First-principles data

crystal  system  theory  remark  result
hydroxylated (101) surface of α-cristobalite SiO$_2$, 4.9 OH nm⁻², all single silanols  reaction O-H* + MoOCl4 → O-MoCl4(OH)* (addition across a double bond), surface cell area 1.63 nm²  ωB97M-V//r2SCAN+rVV10  not checked against measurements; a higher saddle may lie on the way  E$_a$ (relative to the adsorbed state) 1.18 eV; saddle-point energy relative to the separated reactants 0.21 eV; reverse reaction barrier 0.25 eV; overall reaction barrier, maximum energy rise from any state to a subsequent state 1.18 eV
InGaZnO$_4$ in the amorphous state  Zn atom (bonded to 5 O; to 4 O without the defect; 2.71 Å from the defect) at interstitial H (charge +1; as a hydroxyl; nearest metals Zn at 2.2 Å, Zn at 2.4 Å, Zn at 2.7 Å, In at 2.7 Å and In at 2.9 Å)  DFT-r2SCAN  not checked against measurements; a learned potential made the glass; without the cell's charged background, about 0.2 eV higher per unit of positive charge; with the core hole its sign may differ  initial-state zinc 1s core-electron binding energy minus its mean value in the film without defects -0.01 eV; change in the atom's initial-state Zn 1s binding energy on introducing the defect -0.05 eV
gas-phase dissociation ZrCpBr → ZrBr + Cp  -  PBE0-D3(BJ)//ωB97X-D3(BJ)  not checked against measurements; a ground state's spin is unsure  BDE(0 K) 4.92 eV
L12 Al3Sc(111) / 7 atomic planes of N-terminated rock-salt TaN(111) / L12 Al3Sc(111) junction  bottom layer first, near-coincidence cell with 4, 13 and 4 surface unit cells, strain no more than 2.1%, twist angles between neighbouring crystals' close-packed directions θ$_1$ = 14°, θ$_2$ = 14°, parallel lead orientations (no twin)  DFT-r2SCAN  an idealized interface  net Bader charge per unit area of the lower Al$_3$Sc 9.8 e/nm²; net Bader charge per unit area of the TaN -19.4 e/nm²; net Bader charge per unit area of the upper Al$_3$Sc 9.6 e/nm²